crystal & space group & system & functional & result \\
\hline
Z-phase TaCrN & P4/nmm & -0.75% biaxial strain in the (001) plane & PBEsol & lowest optical phonon frequency at Γ (imaginary shown as negative) 109.2 1/cm \\
Ba2ZnO2Br2 & C2/m & on the lattice of Sr2ZnO2Br2 & r2SCAN+D3(BJ)-ATM & lowest optical phonon frequency at Γ (imaginary shown as negative) 76.62 1/cm; mean electronic dielectric constant ε$_∞$ 3.866; directionally averaged long-wavelength refractive index 1.966 \\
Ca$_4$La$_4$IrRu & I4/mmm & +1% (001) biaxial strain, out-of-plane dimension fixed & PBEsol & lowest optical phonon frequency at Γ (imaginary shown as negative) -37.26 1/cm \\
Ti2InN & R3m & - & HSE06 & lowest optical phonon frequency at Γ (imaginary shown as negative) 97.78 1/cm \\
Nb$_5$W & Cmmm & - & PBEsol & lowest optical phonon frequency at Γ (imaginary shown as negative) 113.8 1/cm \\
ordered MgBr$_{0.5}$I$_{1.5}$ & Pm & uniaxial [010] strain of +3%, laterally clamped & HSE06+D3 & lowest optical phonon frequency at Γ (imaginary shown as negative) 59.89 1/cm \\
WMo$_2$S$_4$Te$_2$ & Cm & uniaxial strain ε = +1% along [010] & r2SCAN+D3(BJ) & lowest optical phonon frequency at Γ (imaginary shown as negative) 90.43 1/cm \\
KGaGeS4 & I-4 & - & HSE06 & lowest optical phonon frequency at Γ (imaginary shown as negative) 75.68 1/cm \\